First-principles data

SiO2 on the polar faces of 4H-SiC, C atom (bonded to 4 Si at 1.86 to 1.90 Å; 0.7 Å into the 4H-SiC from the interface at the C face (000-1) of 4H-SiC) in a stack | HSE06 hybrid DFT (remark: one small model of the interface) | intrinsic-atomic-orbital (IAO) charge of C (ground state): -1.12 e